DFT results

HSE06 on r2SCAN+rVV10 geometries predicts that a free-standing ZrO$_{2}$ slab (parent phase: tetragonal P42/nmc, orientation: (101), cation layers: 3) (clean slab, indexed to a 3.6 × 3.6 × 5.2 Å bulk cell) (remark: not checked against measurements; the k-mesh can miss a band edge) has an electron affinity (from the bulk band edge, mean of both faces) of 2.58 eV.
HSE06 on r2SCAN+rVV10 geometries gives a free-standing ($\bar{1}$11) slab of monoclinic (P21/c) Hf$_{0.5}$Zr$_{0.5}$O$_{2}$ with 2 cation layers (Hf planes alternating with Zr planes, H$_{2}$O coverage: 4 per 44 Å² cell on each face) (remark: not checked against measurements; some molecules are loosely bound and turn easily; sensitive to the arrangement of H; the k-mesh can miss a band edge) an electron affinity (from the bulk band edge, mean of both faces) of 0.80 eV.
r2SCAN+rVV10 predicts that a free-standing (110) film of 6 cation layers cut from tetragonal (P42/nmc) HfO2 (indexed on a 3.6 × 3.6 × 5.2 Å cell, with 1 × (O added as a peroxide) on each face per 26 Å² cell) (remark: not checked against measurements; it may have no barrier to the lower form; only metastable; the k-mesh can miss a band edge) has an electron affinity (from the bulk band edge, mean of both faces) of 2.83 eV.